DFT results

Calculations on rhombohedral Sr₇CaAs₄ (R3m, No. 160) with r²SCAN+SOC yield a mean density of states in a window of roughly ±0.4 eV centred on E_F of 0.483 states/eV per atom.

Calculations on tetragonal LiBaSeH (P4/nmm, No. 129) with r²SCAN+D4 (remark: without LO-TO splitting) yield a highest phonon wavenumber at q = 0 (without LO–TO splitting) of 725 1/cm.

With DFT (PBEsol), we obtain for hexagonal LaPt₃Cu₂ (P6/mmm, No. 191) (keeping the LaNi₃Cu₂ lattice) a ρλ along the c-axis of 7.603 10⁻¹⁶ Ω m².

Calculations on trigonal Mg₂ZrN₂ (P-3m1, No. 164) with DFT-LDA yield a mean density of states in a window of roughly ±0.2 eV centred on E_F of 0.243 states/eV per atom.